Relaxed structures from a DFT study of interstitial H at the Te core of the 30° Shockley partial in CdTe (F-43m)

They can include metastable forms and reference structures, such as a clean host or a free molecule. Learned potentials proposed many of the starting structures, and made any amorphous part.

The defect in the dipole's cell (Cd288HTe288), relaxed in r2SCAN:
577
Lattice="24.8616 -22.7179 1.0841 23.4425 22.7179 -1.3517 0 0 18.5481" pbc="T T T"
Cd 33.174 11.865 -0.661
Cd 17.093 11.763 -0.556
Te 17.128 14.621 -0.552
Te 27.882 7.086 -0.455
Cd 22.488 8.001 -0.452
Cd 30.538 8.059 -0.528
Te 22.478 10.844 -0.489
Te 30.515 10.886 -0.548
Cd 25.154 11.8 -0.488
Te 25.176 14.64 -0.461
Cd 19.819 15.554 -0.472
Cd 27.85 15.611 -0.502
Cd 27.954 4.254 -0.36
Te 19.885 18.404 -0.388
Te 27.902 18.446 -0.415
Cd 22.578 19.37 -0.369
Te 30.878 -0.506 -0.131
Cd 25.519 0.467 -0.137
Cd 33.491 0.516 -0.126
Cd 17.461 0.438 -0.039
Te 20.361 -4.26 0.145
Cd 23.024 -3.316 0.07
Cd 31.106 -3.346 0.107
Te 36.624 -4.208 0.205
Cd 36.604 -7.09 0.32
Te 17.77 -8.043 0.366
Cd 15.052 -3.282 0.4
Cd 12.413 -7.114 0.619
Cd 39.334 -3.385 0.608
Te 9.731 -8.034 0.739
Te 12.412 -4.301 0.728
Cd 7.135 -3.288 0.859
Te 39.594 -0.507 0.91
Te 47.594 -0.503 0.856
Cd 44.945 0.463 0.917
Te 7.252 -0.45 0.999
Cd 12.717 0.465 1.042
Cd 4.603 0.503 1.094
Te 4.861 3.334 1.319
Cd 7.567 4.272 1.334
Cd 39.952 4.375 1.324
Te 7.645 7.117 1.432
Te 39.926 7.178 1.411
Te 13.016 3.28 1.481
Cd 10.35 8.016 1.536
Cd 37.236 0.758 1.572
Te 37.25 3.515 1.638
Cd 34.534 8.127 1.629
Te 34.529 10.94 1.648
Cd 13.07 11.795 1.635
Cd 15.747 4.129 1.737
Te 15.741 7 1.722
Te 31.896 7.116 1.787
Cd 18.422 7.959 1.814
Te 18.437 10.816 1.769
Te 26.501 10.862 1.83
Cd 21.118 11.765 1.827
Cd 29.169 11.83 1.775
Te 21.155 14.614 1.847
Te 29.181 14.662 1.81
Te 21.258 3.288 1.929
Cd 31.935 4.294 1.869
Te 23.852 7.072 1.873
Cd 26.522 8.026 1.861
Cd 23.836 15.575 1.861
Te 23.899 18.417 1.944
Cd 26.58 19.396 1.913
Te 29.307 3.293 1.965
Cd 23.928 4.234 1.967
Te 26.876 -0.493 2.188
Te 34.871 -0.502 2.204
Cd 21.519 0.465 2.18
Cd 29.525 0.468 2.172
Te 18.873 -0.512 2.254
Cd 24.396 -18.447 2.441
Te 24.388 -4.262 2.389
Te 32.497 -4.262 2.44
Cd 27.058 -3.326 2.375
Te 21.714 -19.426 2.516
Te 24.471 -15.612 2.53
Cd 27.155 -14.657 2.496
Te 27.177 -11.816 2.524
Cd 29.862 -10.881 2.534
Te 29.852 -8.034 2.494
Cd 24.461 -7.096 2.49
Cd 32.54 -7.122 2.546
Cd 35.189 -3.37 2.488
Cd 19.033 -3.34 2.479
Cd 19.175 -14.629 2.626
Te 35.24 -11.843 2.611
Cd 21.826 -10.865 2.574
Te 21.788 -8.036 2.555
Te 19.15 -11.81 2.674
Te 37.949 -8.053 2.653
Cd 16.426 -7.13 2.696
Te 16.384 -4.308 2.685
Cd 40.647 -7.157 2.849
Cd 13.771 -10.866 2.857
Te 13.752 -8.05 2.927
Te 40.703 -4.292 2.925
Cd 43.416 -3.371 3.016
Cd 8.408 -7.08 3.069
Cd 11.128 -3.316 3.064
Te 8.443 -4.254 3.166
Te 43.596 -0.522 3.225
Cd 40.983 0.51 3.235
H 14.735 -0.656 3.276
Te 11.253 -0.479 3.274
Cd 8.606 0.508 3.31
Te 3.271 -0.479 3.399
Cd 0.619 0.478 3.451
Te 41.183 3.315 3.627
Te 8.919 3.328 3.652
Cd 38.586 8.111 3.744
Cd 11.654 4.206 3.8
Te 11.688 7.061 3.864
Te 35.898 7.214 3.939
Cd 35.854 4.416 3.97
Cd 14.392 7.954 4.034
Te 14.406 10.822 3.965
Cd 33.172 11.858 3.977
Te 17.181 3.242 4.117
Te 19.802 7.05 4.145
Cd 30.537 8.056 4.108
Te 22.473 10.838 4.148
Te 30.512 10.882 4.088
Cd 17.091 11.759 4.083
Cd 25.149 11.795 4.149
Te 17.126 14.617 4.086
Cd 27.846 15.605 4.136
Te 33.283 3.321 4.195
Cd 19.862 4.207 4.228
Te 27.881 7.085 4.18
Cd 22.482 7.994 4.187
Te 25.172 14.635 4.176
Cd 19.817 15.552 4.166
Te 19.884 18.402 4.249
Te 27.897 18.44 4.221
Te 25.3 3.294 4.295
Cd 27.954 4.253 4.275
Cd 22.576 19.367 4.269
Te 22.878 -0.489 4.504
Te 30.876 -0.506 4.506
Cd 25.53 0.467 4.495
Cd 33.49 0.515 4.511
Cd 17.667 0.481 4.601
Cd 28.399 -18.44 4.73
Te 28.424 -4.262 4.704
Cd 23.044 -3.318 4.707
Cd 31.103 -3.344 4.743
Te 25.708 -19.407 4.755
Cd 20.426 -18.442 4.842
Te 28.485 -15.599 4.813
Cd 31.179 -14.663 4.841
Cd 25.833 -10.875 4.842
Te 25.809 -8.036 4.811
Cd 28.488 -7.105 4.805
Te 20.388 -4.278 4.792
Te 36.623 -4.212 4.841
Te 20.47 -15.614 4.937
Cd 23.15 -14.654 4.853
Te 23.154 -11.82 4.891
Te 31.211 -11.814 4.856
Cd 33.908 -10.904 4.934
Te 33.915 -8.039 4.873
Cd 20.444 -7.107 4.881
Te 15.031 -0.666 4.923
Cd 17.807 -10.886 5.003
Te 17.78 -8.067 5.005
Cd 36.601 -7.095 4.956
Cd 15.086 -3.541 5.084
Te 15.12 -11.793 5.165
Cd 39.333 -3.388 5.244
Cd 12.405 -7.127 5.266
Te 9.725 -8.042 5.381
Te 12.388 -4.311 5.38
Cd 7.131 -3.298 5.502
Te 39.594 -0.509 5.547
Te 47.589 -0.505 5.495
Te 7.255 -0.463 5.61
Cd 44.941 0.462 5.555
Cd 12.407 0.416 5.747
Cd 4.612 0.503 5.717
Te 4.875 3.332 5.957
Cd 7.592 4.255 5.991
Cd 39.951 4.374 5.962
Te 39.926 7.177 6.05
Te 13.028 3.209 6.103
Te 7.655 7.104 6.072
Cd 37.236 0.757 6.208
Cd 10.371 7.971 6.213
Te 37.25 3.514 6.276
Cd 34.533 8.126 6.268
Te 34.528 10.938 6.287
Cd 13.065 11.791 6.271
Cd 15.763 4.083 6.43
Te 15.736 6.966 6.36
Te 31.895 7.116 6.424
Te 18.433 10.805 6.406
Cd 29.169 11.827 6.413
Te 29.177 14.657 6.448
Cd 31.934 4.294 6.507
Te 23.856 7.075 6.509
Cd 18.409 7.947 6.456
Cd 26.526 8.026 6.497
Te 26.501 10.861 6.466
Cd 21.114 11.76 6.465
Te 21.153 14.61 6.483
Cd 23.834 15.573 6.498
Te 21.265 3.292 6.563
Te 29.307 3.294 6.602
Cd 23.932 4.239 6.601
Te 23.899 18.416 6.581
Cd 26.581 19.396 6.55
Te 26.876 -0.49 6.828
Te 34.871 -0.502 6.841
Cd 21.566 0.472 6.824
Cd 29.525 0.469 6.81
Te 18.929 -0.496 6.933
Te 24.391 -4.26 7.034
Cd 27.06 -3.323 7.014
Cd 24.393 -18.447 7.079
Cd 27.15 -14.656 7.132
Te 29.85 -8.032 7.129
Cd 24.461 -7.095 7.129
Te 32.495 -4.26 7.075
Cd 35.189 -3.371 7.124
Cd 19.039 -3.328 7.101
Te 21.712 -19.427 7.153
Te 24.467 -15.611 7.166
Te 27.174 -11.814 7.16
Cd 21.825 -10.866 7.216
Cd 29.858 -10.879 7.168
Te 21.789 -8.037 7.201
Cd 32.538 -7.119 7.178
Cd 19.175 -14.631 7.266
Te 35.245 -11.877 7.257
Te 19.149 -11.813 7.318
Te 37.946 -8.057 7.289
Cd 16.448 -7.177 7.35
Te 16.433 -4.369 7.389
Cd 13.768 -10.863 7.497
Cd 40.645 -7.16 7.485
Te 13.756 -8.049 7.57
Te 40.701 -4.294 7.561
Cd 8.403 -7.085 7.714
Cd 43.414 -3.373 7.653
Cd 11.087 -3.219 7.699
Te 8.434 -4.265 7.804
Te 43.594 -0.523 7.863
Cd 8.641 0.434 7.927
Cd 40.981 0.509 7.872
Te 3.278 -0.478 8.026
Te 11.25 -0.469 8.092
Cd 0.625 0.476 8.084
Te 8.927 3.284 8.297
Te 41.182 3.314 8.265
Cd 38.586 8.112 8.382
Cd 11.692 4.044 8.473
Te 11.708 6.951 8.517
Cd 35.855 4.417 8.608
Te 35.898 7.214 8.577
Te 14.402 10.812 8.597
Cd 33.177 11.868 8.615
Cd 14.378 7.942 8.661
Cd 30.54 8.06 8.746
Te 30.517 10.887 8.726
Cd 17.087 11.754 8.717
Te 17.125 14.614 8.721
Te 17.201 3.218 8.775
Te 33.284 3.322 8.833
Te 19.81 7.05 8.778
Te 27.884 7.088 8.818
Cd 22.487 7.997 8.823
Te 22.477 10.841 8.784
Cd 25.152 11.798 8.786
Te 25.174 14.637 8.813
Cd 19.815 15.551 8.801
Cd 27.847 15.609 8.773
Te 14.901 -0.599 8.942
Te 25.302 3.298 8.931
Cd 19.859 4.202 8.865
Cd 27.957 4.257 8.913
Te 19.883 18.402 8.885
Te 27.899 18.443 8.859
Cd 22.576 19.368 8.905
Te 30.877 -0.504 9.144
Cd 25.54 0.472 9.141
Cd 33.491 0.516 9.148
Te 22.891 -0.485 9.159
Cd 17.469 0.374 9.247
Te 28.426 -4.261 9.343
Te 25.708 -19.408 9.389
Cd 28.399 -18.442 9.36
Te 28.482 -15.6 9.446
Te 25.81 -8.035 9.449
Cd 28.488 -7.104 9.442
Te 20.382 -4.262 9.436
Cd 23.04 -3.316 9.351
Cd 31.105 -3.343 9.38
Cd 20.425 -18.444 9.48
Cd 23.149 -14.654 9.491
Cd 31.174 -14.66 9.466
Te 23.155 -11.821 9.53
Te 31.209 -11.811 9.488
Cd 25.833 -10.874 9.479
Te 33.914 -8.033 9.505
Cd 20.444 -7.089 9.523
Te 36.623 -4.211 9.478
Te 20.471 -15.616 9.576
Cd 33.905 -10.895 9.557
Cd 36.602 -7.094 9.592
Cd 17.811 -10.892 9.654
Te 17.791 -8.076 9.671
Cd 15.057 -3.272 9.685
Te 15.121 -11.792 9.803
Cd 12.416 -7.079 9.902
Cd 39.333 -3.388 9.881
Te 9.74 -8.033 10.018
Te 12.402 -4.276 9.992
Cd 7.133 -3.288 10.136
Te 47.592 -0.504 10.128
Te 39.595 -0.509 10.185
Cd 44.943 0.461 10.19
Te 7.239 -0.453 10.251
Cd 4.599 0.504 10.355
Te 4.87 3.335 10.591
Cd 7.584 4.268 10.594
Cd 39.952 4.374 10.599
Te 7.65 7.115 10.698
Te 39.927 7.177 10.687
Cd 37.237 0.758 10.846
Te 13.117 3.182 10.835
Cd 10.366 7.989 10.794
Te 37.25 3.514 10.914
Cd 34.535 8.132 10.905
Te 34.532 10.944 10.924
Cd 13.069 11.791 10.904
Cd 15.78 4.172 11.039
Te 15.762 7.032 10.995
Te 18.444 10.83 11.042
Cd 29.173 11.833 11.049
Cd 31.936 4.297 11.144
Te 23.859 7.078 11.147
Te 31.898 7.119 11.062
Cd 18.443 7.976 11.088
Cd 26.528 8.03 11.135
Te 26.505 10.866 11.103
Cd 21.126 11.774 11.1
Te 21.158 14.621 11.12
Te 29.184 14.664 11.084
Cd 23.839 15.579 11.134
Cd 13.544 0.315 11.182
Te 21.267 3.299 11.202
Te 29.309 3.297 11.239
Cd 23.935 4.24 11.239
Te 23.901 18.421 11.218
Cd 26.582 19.4 11.185
Te 18.89 -0.49 11.55
Te 26.881 -0.489 11.472
Te 34.872 -0.501 11.478
Cd 21.527 0.475 11.454
Cd 29.53 0.472 11.451
Cd 24.393 -18.448 11.713
Te 24.393 -4.259 11.675
Te 32.496 -4.259 11.712
Cd 27.062 -3.322 11.654
Te 21.712 -19.427 11.79
Te 24.468 -15.612 11.803
Cd 27.151 -14.655 11.767
Te 27.175 -11.814 11.796
Cd 29.859 -10.878 11.802
Te 21.792 -8.033 11.839
Te 29.851 -8.031 11.765
Cd 24.464 -7.094 11.769
Cd 32.538 -7.117 11.813
Cd 35.19 -3.37 11.761
Cd 19.023 -3.314 11.75
Cd 19.177 -14.635 11.907
Te 35.244 -11.864 11.877
Cd 21.827 -10.862 11.853
Te 37.948 -8.056 11.925
Te 19.156 -11.817 11.965
Cd 16.428 -7.11 11.974
Te 16.388 -4.297 11.96
Cd 13.771 -10.852 12.132
Cd 40.647 -7.159 12.121
Te 13.756 -8.038 12.202
Te 40.703 -4.294 12.198
Cd 8.41 -7.076 12.342
Cd 43.416 -3.372 12.29
Cd 11.119 -3.268 12.333
Te 8.444 -4.253 12.438
Te 43.598 -0.522 12.5
Cd 8.579 0.549 12.542
Cd 40.985 0.509 12.509
Te 11.192 -0.461 12.609
Te 3.27 -0.475 12.667
Cd 0.618 0.478 12.723
Te 41.183 3.314 12.902
Te 8.94 3.356 12.919
Cd 38.588 8.116 13.018
Cd 11.705 4.192 13.073
Te 11.699 7.054 13.134
Cd 35.855 4.419 13.245
Te 35.9 7.217 13.214
Te 14.409 10.833 13.238
Cd 14.395 7.966 13.303
Cd 33.179 11.875 13.251
Te 17.215 3.279 13.4
Te 19.818 7.07 13.419
Cd 30.541 8.063 13.383
Te 22.482 10.85 13.422
Te 30.52 10.891 13.362
Cd 17.095 11.765 13.357
Cd 25.158 11.805 13.423
Te 17.129 14.623 13.36
Te 25.178 14.644 13.449
Cd 19.82 15.556 13.44
Cd 27.852 15.616 13.408
Te 33.285 3.323 13.47
Cd 19.885 4.227 13.508
Cd 27.957 4.258 13.55
Te 27.885 7.09 13.455
Cd 22.497 8.008 13.462
Te 19.886 18.406 13.523
Te 27.905 18.451 13.495
Cd 22.579 19.37 13.544
Te 25.303 3.298 13.569
Te 14.927 -0.518 13.689
Te 22.874 -0.482 13.786
Te 30.879 -0.503 13.784
Cd 25.526 0.471 13.776
Cd 33.493 0.517 13.787
Cd 17.537 0.476 13.867
Te 25.706 -19.406 14.026
Cd 28.395 -18.438 13.992
Te 28.427 -4.261 13.982
Cd 23.033 -3.312 13.984
Cd 31.105 -3.343 14.018
Cd 20.427 -18.445 14.118
Te 28.483 -15.597 14.081
Cd 23.152 -14.654 14.128
Cd 31.176 -14.656 14.097
Te 31.21 -11.808 14.122
Cd 25.836 -10.874 14.117
Te 25.813 -8.036 14.089
Te 33.915 -8.032 14.139
Cd 28.491 -7.104 14.08
Te 20.375 -4.261 14.07
Te 36.624 -4.21 14.114
Te 20.473 -15.617 14.217
Te 23.157 -11.82 14.167
Cd 33.906 -10.894 14.185
Cd 20.44 -7.088 14.157
Cd 36.603 -7.093 14.227
Cd 17.806 -10.87 14.284
Te 17.779 -8.051 14.285
Cd 15.044 -3.276 14.273
Te 15.123 -11.788 14.436
Cd 12.421 -7.084 14.536
Cd 39.334 -3.387 14.517
Te 12.405 -4.27 14.643
Te 9.741 -8.024 14.653
Cd 7.138 -3.277 14.762
Te 39.595 -0.508 14.82
Te 47.594 -0.503 14.771
Cd 44.945 0.461 14.829
Te 7.253 -0.439 14.872
Cd 12.608 0.38 15.046
Cd 4.604 0.505 14.988
Te 4.865 3.337 15.224
Cd 7.572 4.279 15.227
Cd 39.953 4.376 15.236
Te 7.646 7.125 15.337
Te 39.928 7.179 15.323
Te 13.025 3.224 15.416
Cd 10.353 8.019 15.438
Cd 37.238 0.76 15.482
Te 37.252 3.516 15.55
Cd 34.534 8.132 15.541
Cd 13.07 11.802 15.544
Te 15.74 6.99 15.634
Te 34.531 10.944 15.56
Cd 15.746 4.107 15.673
Te 31.897 7.119 15.699
Cd 18.416 7.958 15.725
Te 18.438 10.816 15.68
Te 26.505 10.866 15.741
Cd 21.119 11.767 15.738
Cd 29.173 11.833 15.685
Te 29.181 14.665 15.72
Te 21.272 3.296 15.842
Cd 31.935 4.296 15.781
Te 23.861 7.078 15.785
Cd 26.529 8.03 15.772
Te 21.157 14.616 15.758
Cd 23.838 15.578 15.772
Cd 26.585 19.401 15.823
Te 29.307 3.295 15.877
Cd 23.938 4.24 15.878
Te 23.904 18.421 15.856
Te 26.873 -0.49 16.105
Te 34.874 -0.501 16.116
Cd 21.515 0.467 16.086
Cd 29.523 0.47 16.087
Te 18.872 -0.477 16.187
Te 24.387 -4.258 16.309
Te 32.498 -4.259 16.349
Cd 27.057 -3.324 16.29
Te 21.714 -19.428 16.428
Cd 24.395 -18.448 16.351
Te 24.471 -15.612 16.44
Cd 27.154 -14.656 16.404
Te 27.178 -11.815 16.434
Cd 29.863 -10.88 16.44
Te 29.854 -8.032 16.403
Cd 24.461 -7.093 16.404
Cd 32.541 -7.118 16.449
Cd 35.192 -3.37 16.398
Cd 18.999 -3.306 16.368
Cd 19.176 -14.625 16.541
Te 35.241 -11.84 16.518
Cd 21.827 -10.861 16.489
Te 21.788 -8.033 16.473
Te 19.15 -11.806 16.594
Te 37.949 -8.047 16.563
Cd 16.43 -7.09 16.595
Te 16.365 -4.281 16.581
Cd 13.772 -10.855 16.765
Te 13.761 -8.04 16.834
Cd 40.648 -7.154 16.759
Te 40.703 -4.29 16.836
Cd 43.416 -3.37 16.927
Cd 8.406 -7.075 16.977
Cd 11.113 -3.283 16.987
Te 8.435 -4.25 17.073
Te 43.596 -0.521 17.137
Cd 40.983 0.51 17.146
Cd 8.54 0.525 17.208
Te 3.285 -0.474 17.307
Te 11.155 -0.469 17.283
Cd 0.63 0.477 17.362
Te 41.184 3.315 17.538
Te 8.902 3.342 17.557
Cd 11.644 4.205 17.687
Cd 38.588 8.115 17.654
Te 11.686 7.064 17.768
Te 35.9 7.216 17.849
Cd 35.855 4.419 17.881
Cd 14.39 7.962 17.934
Te 14.407 10.829 17.873
Te 17.2 3.252 18.03
Te 33.284 3.322 18.106
Cd 19.869 4.215 18.137
Te 19.809 7.059 18.053
Te 25.3 3.294 18.209
Te 14.917 -0.605 18.273
Te 22.865 -0.486 18.421
Cd 28.397 -18.439 18.632
Te 28.427 -4.264 18.615
Te 25.708 -19.407 18.664
Te 28.483 -15.598 18.721
Cd 31.175 -14.657 18.742
Te 25.813 -8.037 18.722
Cd 28.491 -7.107 18.717
Cd 20.427 -18.443 18.754
Te 20.473 -15.615 18.849
Cd 23.153 -14.655 18.765
Te 23.158 -11.821 18.801
Te 31.21 -11.808 18.764
Cd 25.837 -10.876 18.754
Cd 33.903 -10.886 18.831
Te 33.914 -8.026 18.781
Cd 20.436 -7.088 18.791
Cd 17.803 -10.864 18.916
Te 15.122 -11.788 19.072
